Computed values

With rev-vdW-DF2, we obtain for the reaction Ru(acac)(CO)2* → Ru(acac)(CO)* + CO* on Ru(10-11) (acac: acetylacetonate) (remark: this method missed its lab check; only an estimate, as no saddle converged) a forward barrier Ea,fwd, referenced to the adsorbed reactant of 0.05 eV.
With ωB97M-V//r²SCAN+rVV10, we obtain for a full inhibitor layer of pivalic acid (bound by tBuCOOH + OH* → C5H9O2* + H2O) on non-crystalline SiO2 with 4.1 surface OH groups per square nanometer (in-plane cell area 1.45 nm², areal density of 2.8 molecules/nm²) (remark: r2SCAN+rVV10 missed its lab check on layers' densities and losses; one patch of a glass that a learned potential made; the slab has a lower form) an average ΔE of reaction per molecule of -0.13 eV and a re-adsorption reaction energy of the least strongly bound molecule of -0.09 eV.
Calculations on [RhCl(CO)2]2 + O3 thermal ALD of Rh on an Rh(211) substrate (doses: 10 Pa for 2 s then 100 Pa for 10 s, with 5 s purges) with a mean-field microkinetic model on optB88-vdW//rev-vdW-DF2 (worse than guessing on published processes) (remark: this model missed its lab check; every site acts as a step edge in the model; the model has no sink for the precursor's carbon, so any that stays limits growth; saturation is unsure, as dense layers rebuild the surface; unlimited, CVD-like growth from an endless supply of gas) yield a net growth per cycle (GPC) of Rh at 400 °C of 5800 atoms/nm².
Calculations on a lanthanum substitutional on gallium (LaGa) in rhombohedral indium gallium zinc oxide (ZnInGaO4) (R3m, #160) (ordered structure, neutral charge state, defect concentration 1×10²⁰ cm⁻³) with PBEsol (partly with r²SCAN force constants) + T-matrix and Boltzmann transport (remark: the same calculation in r2SCAN missed its lab check; the real, disordered material conducts heat much less well) yield a ⟨τph-def⁻¹⟩ at 0.5 THz (IFC perturbation only) of 0.016 ns⁻¹, a ⟨τph-def⁻¹⟩ at 1 THz (IFC perturbation only) of 0.31 ns⁻¹, a ⟨τph-def⁻¹⟩ at 1.5 THz (IFC perturbation only) of 2.5 ns⁻¹, a ⟨τph-def⁻¹⟩ at 2 THz (IFC perturbation only) of 72 ns⁻¹, a ⟨τph-def⁻¹⟩ at 3 THz (IFC perturbation only) of 67 ns⁻¹ and a ⟨τph-def⁻¹⟩ at 4 THz (IFC perturbation only) of 53 ns⁻¹.
With rev-vdW-DF2 with HSE06 band edges, we obtain for F on O's site in HfO2 (Pca21) (on the 4a site with 3 Hf + 1 O neighbours at a mean 2.21 Å, with the pure elements as reservoirs) (remark: not checked against measurements) a formation energy with the Fermi level at midgap of -0.44 eV and a preferred defect charge q with the electron chemical potential at mid-gap of 1 e.
Calculations on an antiparallel bilayer of ZrSe2 midway between AbC AcB and AbC BaC stacking (under a vertical pressure of 1 GPa, sites lettered from the bottom, anions in capitals) with r²SCAN+rVV10 (remark: not checked against measurements) yield a relative enthalpy H_rel (reference: AbC AcB stacking) of 19.34 meV per unit cell and an interlayer distance between facing atomic planes of 3.100 Å.
Calculations on the gas-phase dissociative electron attachment e⁻ + InCl(OEt) → In(OEt) + Cl⁻ with r²SCAN-D4//ωB97X-D3(BJ) (remark: not checked against measurements) yield a thermochemical threshold at 0 K of -1.31 eV.
With r²SCAN+rVV10, we obtain for one Cu adatom at the triangular-microfaceted B step of the Ir(111) surface (remark: this method missed its lab check on barriers; the program warned about an electronic state) a hopping activation energy on the upper side of the step, on the terrace of 0.169 eV, a diffusion barrier for hopping along the lower step edge of 0.547 eV, an activation energy for hopping down over the step edge, starting at the upper edge of 0.419 eV and an additional step-edge barrier for hopping down, taken as descent saddle energy minus terrace saddle energy of 0.238 eV.
With B2GP-PLYP-D3(BJ)//ωB97X-D3(BJ), we obtain for the gas-phase dissociative ionization e⁻ + Te(OMe)2 → Te(OMe)⁺ + OCH3 + 2 e⁻ (remark: not checked against measurements) a thermochemical threshold at 0 K of 10.60 eV.
With HSE06 on r²SCAN+rVV10 geometries, we obtain for a 3-layer stack of WSi2N4 in AbBcBbA BcCaCcB CbBaBbC stacking (bottom-up stacking notation, uppercase anions) (remark: not checked against measurements) a calculated band gap of 2.59 eV.
Calculations on the reaction H2O + SiH2(OH)(SbH2) → SiH2(OH)2 + SbH3 in aqueous solution (in pure water, 1 M undissociated molecules, continuum solvation only) with DLPNO-CCSD(T)/CBS//B3LYP-D4 plus ωB97M-V/SMD solvation (remark: checked against only a few measurements) yield a reaction Gibbs energy ΔrG at 25 °C of -81.2 kJ/mol.
With r²SCAN with half a core hole, we obtain for a random O atom in amorphous In-Ga-Zn oxide (In:Ga:Zn = 2:1:1) (defect-free) (remark: such values missed their lab check; a learned potential made the glass) an average oxygen K-edge X-ray absorption threshold of 32 sites, taken where the cross section reaches 0.25 Mb with 1 eV broadening and calibration against the measured peak of ZnO of 531.58 eV, a 32-site minimum of the O K-shell photoabsorption threshold Eth (0.25 Mb crossing, 1 eV smearing, calibrated to the experimental ZnO peak position) of 530.72 eV, a photon energy at which the O K-edge absorption cross-section rises to 0.25 Mb (highest of 32 sites, 1 eV broadening, calibrated on the experimental ZnO peak) of 532.59 eV, a 1σ spread in the O K-edge onset energy across 32 sites of 0.45 eV, a ⟨E_onset⟩ of O K-edge XAS over the 4 sites bound to 2 In and 1 Ga (σ = 0.25 Mb, 1 eV smearing, energy scale set by the measured ZnO peak) of 531.66 eV and an O K-edge onset for O bonded to 2 In + 1 Ga + 1 Zn (σ = 0.25 Mb, 1 eV broadening, calibrated to expt. ZnO peak, avg. of 4 sites) of 531.74 eV.
With DD-PBE0 + transition-state theory with r²SCAN prefactors, we obtain for amorphous indium gallium zinc oxide (In:Ga:Zn = 1:3:6 in atomic ratio) with interstitial hydrogen (S6 (154-atom structural model)) (remark: a learned potential made the glass; the activation energy is too high, to judge by measurements) a log10 D (cm²/s) at 100 °C, EF at the CBM, with trapping in charge state -1 of -18.1, a log10 D (cm²/s) at 200 °C, EF at the CBM, with trapping in charge state -1 of -14.3, a log10 D (cm²/s) at 300 °C, EF at the CBM, with trapping in charge state -1 of -11.8 and a log10 D (cm²/s) at 400 °C, EF at the CBM, with trapping in charge state -1 of -10.1.
With r²SCAN-D4//ωB97X-D3(BJ), we obtain for the gas-phase dissociative ionization e⁻ + RhClBr2 → RhClBr + Br⁺ + 2 e⁻ (remark: not checked against measurements; a ground state's spin is unsure) a thermochemical threshold at 0 K of 13.77 eV.
Calculations on gaseous CrBr4 with PBE0-D3(BJ) yield a relative energy of the broken-symmetry singlet (triplet = 0) of 58.9 kJ/mol.
Calculations on the reaction [C8H10N]* + Ru(EtCp)2 → EtCp* + [C8H10N]Ru(EtCp)* (Ru(EtCp)2 = bis(ethylcyclopentadienyl)ruthenium) at a full inhibitor layer of N,N-dimethylaniline (bound by PhNMe2 → C8H10N* + ½ H2; 2.2 per nm²) on clean TiN(100) (simulation cell cross-section 1.78 nm²) with rev-vdW-DF2//r²SCAN+rVV10 (remark: not checked against measurements; from a constrained structure, not a true saddle) yield an apparent activation energy relative to the separated reactants of 6.33 eV.